Calculated properties

Ba2SrO2(O2) (P4/nmm) by TASK => calculated TASK band gap indirectness (E_dir − Eg) 0.33 eV
Al₂BeSiO₆ (Cmce) by TASK => calculated TASK band gap indirectness (E_dir − Eg) 0.13 eV
MoMgBa₂O₆ (Fm-3m) by TASK => calculated TASK band gap indirectness (E_dir − Eg) 0.05 eV
rhombohedral DyOF by TASK (remark: 4f levels left out) => calculated TASK band gap indirectness (E_dir − Eg) 0.00 eV
Sn₂InCuCo₂Ta₂Hf (P3m1) by TASK => calculated TASK band gap indirectness (E_dir − Eg) 0.35 eV
Os₂GeSi (P2₁) by TASK => calculated TASK band gap indirectness (E_dir − Eg) 0.11 eV
Al₂MgCaSi₂N₆ (Pc) by TASK => calculated TASK band gap indirectness (E_dir − Eg) 0.14 eV
TaLaON₂ (Pna2₁) by TASK => calculated TASK band gap indirectness (E_dir − Eg) 0.02 eV
Be2PN3 (Cc) by TASK => calculated TASK band gap indirectness (E_dir − Eg) 0.00 eV